## LaPd$_{6}$In (P4/mmm), Hg at the In position (HgIn), substituted fraction x = 1/4
PBEsol results
ΔE$_{sub}$: 1.30 eV

## NiAgCu2Al6 (P3m1), (11-20) surface, 8.3 Å film
vdW-DF3-opt1 results
DOS within ~0.2 eV of E$_{F}$: 0.261 states/eV per atom

## Fe$_{11}$Si$_{5}$ (Pm$\bar{3}$m)
SCAN+rVV10 results
DOS within ~0.4 eV of E$_{F}$: 0.667 states/eV per atom
spin polarization ratio near the Fermi energy: 40.88 %
highest spin moment of any atom: 2.869 μ_B

## VTiTaO$_{6}$ (P4$_{2}$nm)
HSE06 results
computed ε(lowest unoccupied) − ε(highest occupied): 2.504 eV
highest spin moment of any atom: 1.637 μ_B

## Rb$_{2}$MnCu$_{2}$Te$_{4}$, (110)-oriented slab, roughly 8 angstroms thick, using the ordered phase's crystallographic axes, outermost tellurium atoms replaced by selenium
LDA results
highest spin moment of any atom: 3.473 μ_B

## Hf3Ti2N5 (I4/mmm), (001) surface, 11.0 Å film
r²SCAN results
⟨d$_{NN}$⟩: 2.156 Å
distance between the top and bottom atomic planes of the slab: 8.946 Å
separation of the closest pair of atoms: 2.082 Å

## Sr$_{2}$In$_{2}$O$_{5}$(100) surface (C2/m), 19.2 Å slab
r²SCAN results
computed band gap: 1.90 eV

## Ga$_{2}$AlAsTe$_{3}$(010) surface (Cm), 6.1 Å slab
PET-OMat-S (machine-learned potential) results
γ$_{surf}$: 0.35 J/m²

## Ti$_{5}$InBi$_{2}$(100) surface (I4/mcm), 10.6 Å slab
r²SCAN results
γ$_{surf}$: 1.36 J/m²

## Hf$_{5}$ScAu$_{8}$ (Amm2)
HSE06 results
excess enthalpy over a mechanical mixture of I4/mmm Sc$_{3}$Au$_{4}$ and I4/mmm Hf$_{3}$Au$_{4}$: 33.77 meV/atom

## Pd$_{7}$ZnSb$_{2}$As$_{2}$(001) surface (I4/mmm), 14.9 Å slab
GAM results
remark: doubtful: it includes the strain energy of another functional's geometry
γ$_{surf}$: 0.65 J/m²

## Ca$_{3}$SnSe$_{4}$ (Cmmm), neutral O interstitial (O$_{\mathrm{i}}$), 32 atoms per supercell, pure elements as reference
MACE-MPA-0 (machine-learned potential) results
formation energy E$_{f}$: -1.35 eV

## LiTl$_{2}$SbCl$_{6}$ (C2/m), neutral Tl vacancy (VTl), 30-atom simulation cell
r2SCAN+rVV10 results
total spin moment m$_{s}$ of the cell: 1 μ_B
highest spin moment of any atom: 0.212 μ_B

## Cs$_{2}$MnF$_{2}$Cl$_{4}$ (I4/mmm)
HSE06 results
V/N: 29.2 Å³/atom

## Sc2CoSiGe (C2/m), (010) surface, 7.8 Å film
MACE-MPA-0 (machine-learned potential) results
γ$_{surf}$: 1.80 J/m²

## Rb$_{2}$TeBr$_{4}$I$_{2}$(101) surface (I4/m), 19.1 Å slab
HSE06 results
ionization potential: 6.33 eV